Pca2₁ ZrO2 with 18.8% Er on cation sites, compensated by vacancies on 4.69% of O sites, relaxed lattice parameters and positions (zero stress), one Zr26Er6O61 SQS, no configurational averaging | r2SCAN+rVV10 (remark: not checked against measurements; the polar phase is strongly distorted; a more distorted form of the stress-free polar phase is lower) | unit-cell dimension a: 5.236 Å | lattice constant b: 5.123 Å | cell parameter c: 5.159 Å
Pca2₁ ZrO2 with 6.25% La on cation sites, compensated by vacancies on 1.56% of O sites, (001) film, -2% epitaxial strain, one Zr30La2O63 SQS supercell | DFT-PBEsol (remark: not checked against measurements) | unit-cell dimension a: 5.179 Å | lattice constant b: 4.975 Å | cell parameter c: 5.189 Å